Calculated properties

## amorphous Si3N4 with surface densities of 4.3 NH2 and 4.3 NH per nm², reaction N-H* + GeCl4 → N-GeCl3* + HCl, 1.16 nm² cell, gas at 10 Pa
transition-state theory on optB88-vdW//r2SCAN+rVV10 results
remark: r2SCAN+rVV10 missed its lab check on sticking probabilities; includes a surface proton's move; its edge-sharing tetrahedra may be unusually reactive; one patch of a glass that a learned potential made; the slab has a lower form
Arrhenius Ea of the reaction from the adsorbed state at 250 °C: 0.70 eV
common logarithm of the forward reaction rate coefficient (per second, from the adsorbed state) at 250 °C: 5.3

## LiYCu2P2 (No. 164), r2SCAN structure
LAK results
average Fermi velocity: 6.02 ×10⁵ m/s

## layered hexagonal (held flat) GaN with Sc on 25% of the cation sites, clamped to the wurtzite phase's (0001) plane at +3% biaxial strain, one quasi-random Ga36Sc12N48 cell
r2SCAN meta-GGA results
remark: not checked against measurements
cell parameter a: 3.371 Å
cell length c: 4.688 Å

## HfO2:Zr (P21/c monoclinic, Zr on 50% of cation sites) with the dopants filling neighbouring cation layers in turn, the layers normal to the b axis of the polar phase, stress-free, Hf16Zr16O64 cell
DFT (PBEsol) results
remark: not checked against measurements
average high-frequency dielectric constant ε∞: 5.13

## aqueous-phase reaction of two molecules of HF with the Si model cluster Si(SiH3)F2-SiH3 that breaks the Si–Si bond, 3 further explicit waters, etchant at 1 mol/L, its parts already together, an alternative to the lowest path found, associative path
ωB97M-V/C-PCM//B3LYP-D4 results
remark: this method missed its lab check; the vibrations don't confirm a saddle
ΔG‡ at 25 °C (maximum rise in G from the reactants or any prior minimum): 106.8 kJ/mol

## HfO2 in the tetragonal P42/nmc structure with Ca replacing 3.12% of the cations, charge-balanced by vacancies on 1.56% of the O sites, clamped to the polar phase's (111) plane at -3% biaxial strain, in its own lowest orientation, one quasi-random Hf31CaO63 cell
r2SCAN+rVV10 results
remark: not checked against measurements; the tetragonal cell is distorted, and is tetragonal only on average
shortest lattice parameter of the pseudocubic cell: 5.107 Å
intermediate pseudocubic lattice parameter: 5.110 Å
largest pseudocubic lattice parameter: 5.246 Å

## In dangling bond (backed by two P and one O) with added H near the interface of Al2O3 on In-terminated InP(001), 0.4 Å into the InP from interface 1, the upper cation-terminated (001) face of InP against Al2O3
HSE06 hybrid DFT results
remark: one site in one model
total spin moment in charge state 0: 0.00 Bohr magnetons

## trisilylamine adsorbed on bare Ge(100), with buckled dimers (p(2×2)), coverage 0.78 per nm², reacted: split into Si3NH8 (on Ge) and H (on Ge), 1 Si-H bond opened
HSE06-D3//r2SCAN+rVV10 results
remark: the same calculation in r2SCAN+rVV10 missed its lab check; other products may be lower
energy change on reactive adsorption of the gas-phase molecule (negative if exothermic): -2.25 eV

## oxygen interstitial defect in amorphous In-Ga-Zn oxide of metal composition In:Ga:Zn = 3:1:1, at a site where it rests at charge 0 as a peroxide ion, with O bonded to Ga at 2.08 Å, In at 2.11 Å, and O bonded to In at 2.18 Å, In at 2.24 Å, In at 2.43 Å
HSE06 (relaxed in HSE06) results
remark: a learned potential made the glass; not checked against measurements, and a related check on crystals missed; one site in one model
(0/2-) thermodynamic transition level above the valence band edge: 1.43 eV

## Ruddlesden-Popper phase Sr2TiO4 with 1 Sn substituted for Ti in a cell of 4 formula units, stress-free, space group P4/m
DFT-LDA results
remark: not checked against measurements
calculated bandgap: 1.99 eV

## RuCp2 adsorbed on bare monoclinic HfO2(-111), coverage 0.76 per nm², intact
r2SCAN+rVV10 results
Q_Bader(adsorbate), net: 0.04 e
E_vac(after adsorption) − E_vac(before adsorption): -0.64 eV

## the gas-phase ion-pair formation e⁻ + ReOCl → ReO⁺ + Cl⁻ + e⁻
ωB97M-V//ωB97X-D3(BJ) results
remark: not checked against measurements; a ground state's spin is unsure
0 K thermochemical limit for the reaction: 9.77 eV

## surface reaction CH3CH2CH2CH2(a) → CH3CH2CH2CH(a) + H(a) over TiN(100)
non-spin-polarized r2SCAN+rVV10//rev-vdW-DF2 results
remark: the same calculation in rev-vdW-DF2 missed its lab check; these minima needn't be the lowest
ΔE‡_fwd relative to the local minimum adjoining the TS on the reactant side: 1.004 eV
reverse barrier from the local minimum just after the transition state: 0.332 eV

## GaAl7N8 (No. 8), O_N center, an ordered alloy, on the 4b site with 3 Al + 1 Ga neighbours at a mean 1.90 Å
DD-RSH-CAM results
remark: a lower state may be missing; this method missed its lab check
(+/-) thermodynamic transition level above the valence band edge: 5.15 eV
(+/-) thermodynamic transition level below the conduction band edge: 0.83 eV

## 5-atom Au nucleus on a Mo(110) substrate, lowest form found, unreacted with the surface
DFT (PBEsol) results
remark: the same calculation in r2SCAN+rVV10 missed its lab check; a larger cell may hold a lower, longer shape
dissociation energy for loss of one atom as an isolated adatom: 0.18 eV

## amorphous In-Ga-Zn oxide (In:Ga:Zn = 1:2:1), Ga atom (bonded to 5 O; 3.89 Å from the defect) at an O vacancy (charge +2; the missing O was bonded to 2 In and 1 Ga; nearest metals In at 2.4 Å, Ga at 2.6 Å, Ga at 2.8 Å, In at 3.0 Å and Ga at 3.2 Å)
r2SCAN meta-GGA results
remark: not checked against measurements; a learned potential made the glass; without the cell's charged background, about 0.2 eV higher per unit of positive charge; with the core hole its sign may differ
Ga 1s XPS binding energy shift (initial-state approximation) referenced to the mean of all Ga sites in the defect-free film: -0.13 eV
initial-state Ga 1s core-level binding energy shift relative to the same atom in the defect-free structure: 0.14 eV

## isolated Ir adatom at an Ta-alloyed B-type step edge on Ir(111) (Ta in alternate edge sites)
transition-state theory on RPBE with r2SCAN+rVV10's prefactor results
remark: the same calculation in r2SCAN+rVV10 missed its lab check on barriers; the added element's arrangement is assumed
Γ_hop per path for step descent at 25 °C: 110000 s⁻¹
Γ_hop per path for step descent at 100 °C: 3.2e+06 s⁻¹
Γ_hop per path for step descent at 250 °C: 1.5e+08 s⁻¹
Γ_hop per path for step descent at 400 °C: 1.2e+09 s⁻¹

## outward diffusion of B at the Ru/Si-terminated CsCl-type RuSi(110) surface, 1.4 B atoms/nm², from its most stable site 2.15 to 4.3 Å deep to that up to 2.15 Å deep
r2SCAN+rVV10 + harmonic transition-state theory on rescaled rev-vdW-DF2 geometries and vibrations results
remark: not checked against measurements
rate constant at 200 °C expressed as log₁₀(k/s⁻¹): -12.6
rate constant at 300 °C expressed as log₁₀(k/s⁻¹): -8.1
rate constant at 400 °C expressed as log₁₀(k/s⁻¹): -5.0

## Ba/Ta co-substituted rutile TiO2 (1 Ba and 2 Ta per 16 f.u., each replacing one Ti), lowest arrangement found, stress-free, space group P1, the ideal rutile cell's axes a ≤ b
DFT-LDA results
remark: not checked against measurements; the rutile cell is partly reconstructed; the rutile cell can't hold a distortion that may lower it; undoped rutile TiO2 comes out much too soft; includes local shifts around the defects
mean polar off-centring of titanium along the a axis: 0.079 Å
average Ti polar off-centering along b: 0.054 Å
mean polar off-centring of titanium along the c axis: 0.030 Å

## amorphous In-Ga oxide (In:Ga = 1:1), Ga atom (neighbours O at 1.82, 1.85, 1.86 and 1.87 Å; nearest metal Ga at 3.05 Å; 4.58 Å from the defect) at an O vacancy (charge +1; the missing O was bonded to 3 Ga; nearest metals Ga at 1.8 Å, Ga at 2.0 Å, Ga at 2.5 Å, In at 3.4 Å and Ga at 3.9 Å)
LAK on r2SCAN geometries results
remark: not checked against measurements; a learned potential made the glass; it may ionize in a larger cell; the isotropic part lacks core polarization; this form is never the stable one in HSE06
⁶⁹Ga isotropic hyperfine coupling constant: 122 MHz
principal hyperfine parameter Aii(⁶⁹Ga), smallest by absolute value: 118 MHz
principal value of A(⁶⁹Ga) with the second-largest magnitude: 118 MHz
largest-magnitude principal value of the ⁶⁹Ga hyperfine tensor: 129 MHz

## β-Ga2O3 (C2/m) with F on 2.78% of the O sites (1.6×10²¹ cm⁻³), periodic array of neutral dopants, site beside 3 Ga (1 of them tetrahedral), at the undoped r2SCAN lattice, site symmetry m, no spin-orbit coupling
HSE06 on r2SCAN geometries results
remark: not checked against measurements; another form is close in energy, and other methods may prefer it
rms electron–defect scattering matrix element of the dopant multiplied by supercell volume Ω, for q = 0.67 Å⁻¹ at 1.21 eV from the conduction band edge: 55 eV Å³

## polar orthorhombic (Pca21) Hf0.5Zr0.5O2 with Gd on 12.5% of the cation sites, Ce on 6.25% of the cation sites and compensating vacancies on 3.12% of the O sites, stress-free, one quasi-random Hf13Zr13Gd4Ce2O62 cell
r2SCAN+rVV10 results
remark: the polar phase is strongly distorted; a more distorted form of the stress-free polar phase is lower
average volume per cation: 34.71 Å3
⟨δ_polar⟩ of the anions from fluorite sites: 0.168 Å

## gaseous Mo(iPrCp)2H2, name: dihydridobis(isopropylcyclopentadienyl)molybdenum
B2GP-PLYP-D3(BJ)//ωB97X-D3(BJ) results
remark: not checked against measurements
vertical ionisation energy (VIE): 6.14 eV
IP_ad: 5.98 eV

## polar o-Hf0.5Zr0.5O2 co-doped on the cation sublattice with Y (6.25%) and Ta (6.25%), stress-free, one quasi-random Hf14Zr14Y2Ta2O64 cell
HSE06 hybrid DFT results
remark: not checked against measurements
cell parameter a: 5.262 Å
lattice constant b: 5.055 Å
cell length c: 5.082 Å